PBE0-D3(BJ) on r2SCAN+rVV10 geometries predicts that the reaction Si-O + NH3 → Si-NH2 + H-O of one molecule with one Si-O bond in amorphous SiOCN with 11% H (modelled as Si40O40N18C10H14) (at one 1.68 Å bond picked for a low transition state, with the attacked Si bonded to 2 O, 1 N and 1 C, and the leaving O to 2 Si at an angle of 153° to the bond) (remark: barely checked against measurements; the glass is a bond-switching model; probably about 0.2 eV too low, to judge by coupled cluster on molecules; the highest of 2 saddles) has a transition-state energy (relative to the free gas and the empty glass) of 0.45 eV.

r2SCAN+rVV10 predicts that the etch step *Al + *Cl → AlCl(g) (the Al is an adatom, and takes Cl from the terrace) on NiAl(110) with 1.1 Cl per nm² on its terrace (0.92 nm² cell) has a zero-point correction to the activation barrier of -0.01 eV and a zero-point correction to the reaction energy (to the separated products) of -0.04 eV.